First-principles data

When HfTa2Fe3 (space group P4/mmm, no. 123) is calculated with DFT-HSE06 (remark: doubtful), the formation energy is 0.05 eV/atom. When ZnAg2SiTe3S (space group P1, no. 1) is calculated with PET-OMat-S (machine-learned potential), the formation energy is -0.25 eV/atom. We ran DFT-PBEsol on NbNi7 (space group Fm-3m, no. 225) and found that its formation energy is -0.09 eV/atom. We ran OFR2 on VRuNiSi3 (space group Pmm2, no. 25) (remark: doubtful: it includes the strain energy of another functional's geometry) and found that its formation energy is -0.37 eV/atom. When Sr4TeSe3 (space group Imma, no. 74) is calculated with MS0 (remark: doubtful: it includes the strain energy of another functional's geometry), the formation energy is -2.12 eV/atom. In the lab, MgGeO3 (phase not stated) shows a formation enthalpy of -1208.3 kJ/mol (298 K). When MgGeO3 (space group P21/m) is calculated with optB88-vdW (remark: doubtful: it includes the strain energy of another functional's geometry), the formation energy is -2.20 eV/atom. When WNi4 (space group I4/m) is calculated with DFT-r2SCAN, the formation energy is -0.06 eV/atom. We ran DFT (LDA) on Rb4AuH3 (space group Fmmm, no. 69) (remark: doubtful: it includes the strain energy of another functional's geometry) and found that its formation energy is -0.24 eV/atom. We ran OFR2 on SnGeAs2 (space group I-42d) and found that its formation energy is 0.15 eV/atom. We ran DFT-PBEsol on Zn4TeSSe2 (space group P1) and found that its formation energy is -0.61 eV/atom. When YLuSb (space group P4/nmm, no. 129) is calculated with DFT (LDA) (remark: doubtful: it includes the strain energy of another functional's geometry), the formation energy is -0.86 eV/atom. We ran OFR2 on Lu3PtAu2 (space group P4/mmm, no. 123) (remark: doubtful: it includes the strain energy of another functional's geometry) and found that its formation energy is -1.00 eV/atom. We ran DFT-PBEsol on Ti5N4 (space group R-3m) and found that its formation energy is -1.78 eV/atom. When CaPdAs (space group P-6m2) is calculated with AM05, the formation energy is -0.95 eV/atom. When KRuO3 (space group Pm-3m, no. 221) is calculated with DFT-PBEsol, the formation energy is -1.26 eV/atom. When Hf3Nb2N5 (space group C2/m, no. 12) is calculated with LAK (remark: doubtful: it includes the strain energy of another functional's geometry), the formation energy is -1.51 eV/atom. When Hf2Au4Cd3 (space group P-3m1) is calculated with PET-MAD-S 1.6 (machine-learned potential), the formation energy is -0.33 eV/atom. When SrCd2N2 (space group P-3m1, no. 164) is calculated with DFT (LDA) (remark: doubtful: it includes the strain energy of another functional's geometry), the formation energy is -0.24 eV/atom. When MgBeSnPbAs4 (space group C2, no. 5) is calculated with rev-vdW-DF2 (remark: doubtful: it includes the strain energy of another functional's geometry), the formation energy is -0.13 eV/atom. We ran PET-OMat-S (machine-learned potential) on Hg2Mn2SeTe3 (space group P3m1, no. 156) and found that its formation energy is -0.13 eV/atom. When Mn8Sn (space group I4/mmm, no. 139) is calculated with DFT-r2SCAN, the formation energy is 0.52 eV/atom. When MnAu3 (space group Pm-3m, no. 221) is calculated with SevenNet-l3i5 (machine-learned potential) (remark: not the ground state), the formation energy is -0.01 eV/atom. When Li2SiSe3 (space group Cmc21) is calculated with DFT-r2SCAN, the formation energy is -1.02 eV/atom. We ran DFT-PBEsol on Sc2GeS (space group P3m1) and found that its formation energy is -1.35 eV/atom.